First-principles data

At the DFT (r2SCAN) level, an O atom (bonded to 2 In and 2 Zn; 3.22 Å from the defect) at interstitial H (charge -1; as a hydroxyl; nearest metals Zn at 2.5 Å, In at 2.6 Å, Zn at 2.6 Å, In at 3.0 Å and Zn at 3.0 Å) in low-density a-InGaZnO₄ (ρ = 4.75 g/cm³) (remark: not checked against measurements; a learned potential made the glass; it may ionize in a larger cell; metals trap two of the electrons, and in HSE06 such forms are almost never as stable as charge +1; without the cell's charged background, about 0.2 eV higher per unit of positive charge; with the core hole its sign may differ) shows an initial-state O 1s core-level shift (CLS) from the mean O binding energy in the defect-free film of 0.20 eV and an initial-state contribution to the O 1s binding energy shift, referenced to the same atom with no defect present of 0.23 eV.